formula	symmetry	case	method	remark	isotropic ⁷³Ge hyperfine coupling a [MHz]	axial ⁷³Ge hyperfine coupling b (A∥ = a + 2b) [MHz]
rutile germanium dioxide	P4₂/mnm, No. 136	substitutional Ni on the Ge site, charge -1, spin 1/2, about D2h symmetry, nucleus: Ge with 6 O at 1.87 to 1.94 Å, 3.4 Å from the atom with the most spin, mean of 4 alike	HSE06	the isotropic part lacks core polarization	-1.45	-0.06
zinc-blende SiGe	-	substitutional S on the Si site, an ordered alloy, charge +1, spin 1/2, about Td symmetry, nucleus: Ge with 4 Si at 2.40 Å, 7.75 Å from the atom with the most spin, mean of 12 alike	DD-PBE0 on HSE06 geometries	the isotropic part lacks core polarization	-2.33	-0.10